{"compound": "SiCl(CH3)3 + SiH2 → CH3Si(CH3)2SiH2Cl (insertion, gas phase)", "method": "ωB97M-V//ωB97X-D3(BJ)", "remark": "this method missed its lab check on activation energies", "activation enthalpy at 298 K (from separated reactants, singlet path) [kJ/mol]": -5.7}
{"compound": "gas-phase reaction AsH2(OiPr) → AsH2(OH) + propene", "method": "ωB97M(2)//PBE0-D3(BJ)", "remark": "not checked against measurements", "activation enthalpy at 298 K (one step) [kJ/mol]": 251.1}
{"compound": "gas-phase reaction HfI4 + Si(NH2)3 → HfI3 + SiI(NH2)3", "system": "second reactant: a molecular model of a K centre, which is a threefold Si with an unpaired electron; surface modeled: silicon nitride", "method": "r²SCAN-D4//ωB97X-D3(BJ)", "remark": "not checked against measurements; the saddle lies below the separated products; another of the model's groups binds in the highest saddle, which may lie too low; strong spin-orbit coupling is left out", "activation enthalpy at 298 K (from separated reactants, doublet path) [kJ/mol]": -74.0}
{"compound": "gas-phase reaction Hf(CH3O)(MeCp)2(CH3) + cyclo[NHSiH2NHSiH2] → Hf(cyclo[NSiH2NHSiH2])(CH3O)(MeCp)(CH3) + MeCpH", "system": "second reactant: a molecular model of a silazane ring of two Si; surface modeled: silicon nitride; MeCpH: 1-methylcyclopentadiene", "method": "ωB97M-V//ωB97X-D3(BJ)", "remark": "not checked against measurements; a structure keeps a stray imaginary mode", "activation enthalpy at 298 K (from separated reactants, singlet path) [kJ/mol]": 110.4}
{"compound": "gas-phase reaction Li(OtBu) → Li(OH) + Me2C=CH2", "method": "CCSD(T)//PBE0-D3(BJ)", "remark": "not checked against measurements", "activation enthalpy at 298 K (one step) [kJ/mol]": 245.6}
{"compound": "gas-phase reaction Hf(tBu)4 → HfH(tBu)3 + Me2C=CH2", "method": "ωB97M-V//PBE0-D3(BJ)", "remark": "not checked against measurements", "activation enthalpy at 298 K (one step) [kJ/mol]": 151.1, "Gibbs energy of activation at 298 K and 1 bar (one step) [kJ/mol]": 153, "Gibbs energy of activation at 500 K and 1 bar (one step) [kJ/mol]": 153, "Gibbs energy of activation at 700 K and 1 bar (one step) [kJ/mol]": 153}
{"compound": "Ni(CH2CHCH2)2 + HCOOH → Ni(CH2CHCH2)(HCOO) + CH3CHCH2 (gas-phase protonolysis)", "method": "ωB97M-V//ωB97X-D3(BJ)", "remark": "this method missed its lab check on activation energies", "activation enthalpy at 298 K (from separated reactants, singlet path) [kJ/mol]": 34.6}
{"compound": "gas-phase reaction Co(MeCp)(CO)2 + H2 → CoH(CO)2 + MeCpH", "method": "PBE0-D3(BJ)", "remark": "not checked against measurements; the saddle lies below the separated products; the products need a change of spin; oxidative addition wasn't searched", "activation enthalpy at 298 K (one step, from separated reactants) [kJ/mol]": 201.7, "activation entropy at 298 K and 1 bar (one step, from separated reactants) [J/(mol K)]": -117}
{"compound": "gas-phase reaction TaF4(NEtMe) → TaHF4 + MeN=CHMe", "method": "r²SCAN-D4//PBE0-D3(BJ)", "remark": "not checked against measurements; the saddle lies below the separated products", "activation enthalpy at 298 K (one step) [kJ/mol]": 159.7}
{"compound": "the gas-phase reaction Al(EtCp)(CH3)2 → Al(CH3)3 + cyclo[C(CH2)CHCHCHCH]", "method": "ωB97M(2)//PBE0-D3(BJ)", "remark": "the same calculation in ωB97M-V missed its lab check on main-group barriers; a bond opens before this saddle, over an unknown barrier", "activation enthalpy at 298 K (one step) [kJ/mol]": 200.2}
{"compound": "the gas-phase reaction Si(CH3)3(NHSi(CH3)3) + Si(OH)(CH3)(OSiH3)2 → Si(CH3)(OSiH3)2(OSi(CH3)3) + Si(CH3)3(NH2)", "system": "second reactant: a molecular model of a silanol beside a methyl; surface modeled: a low-k organosilicate", "method": "PBE0-D3(BJ)//ωB97X-D3(BJ)", "remark": "not checked against measurements", "activation enthalpy at 298 K (from separated reactants, singlet path) [kJ/mol]": 54.8}
{"compound": "the gas-phase reaction Al(acac)3 + HF → AlF(acac)2 + Hacac", "system": "acac: acetylacetonato", "method": "ωB97M-V//PBE0-D3(BJ)", "remark": "not checked against measurements; the barrier from the reactants' complex may be much higher", "activation enthalpy at 298 K (one step, from separated reactants) [kJ/mol]": 106.7, "Gibbs energy of activation at 298 K and 1 bar (one step, from separated reactants) [kJ/mol]": 145, "Gibbs energy of activation at 500 K and 1 bar (one step, from separated reactants) [kJ/mol]": 173, "Gibbs energy of activation at 700 K and 1 bar (one step, from separated reactants) [kJ/mol]": 201}
{"compound": "the gas-phase abstraction SiCl(CH3)3 + H → SiCl(CH2)(CH3)2 + H2", "method": "r²SCAN-D4//ωB97X-D3(BJ)", "remark": "the same calculation in ωB97M-V missed its lab check on activation energies", "activation enthalpy at 298 K (from separated reactants, doublet path) [kJ/mol]": 9.9}
{"compound": "gas-phase reaction SiF3(NHMe) → SiHF3 + HN=CH2", "method": "CCSD(T)//PBE0-D3(BJ)", "remark": "not checked against measurements", "activation enthalpy at 298 K (one step) [kJ/mol]": 348.7}
{"compound": "gas-phase reaction BH2(tBu) → BH3 + Me2C=CH2", "method": "ωB97M-V//PBE0-D3(BJ) in PySCF", "remark": "this method missed its lab check; the saddle lies below the separated products", "activation enthalpy at 298 K (one step) [kJ/mol]": 71.7}
{"compound": "gas-phase reaction BF3 + NH3 → BF2(NH2) + HF", "method": "r²SCAN-D4//PBE0-D3(BJ)", "remark": "not checked against measurements; the barrier from the reactants' complex may be much higher", "activation enthalpy at 298 K (one step, from separated reactants) [kJ/mol]": 48.8}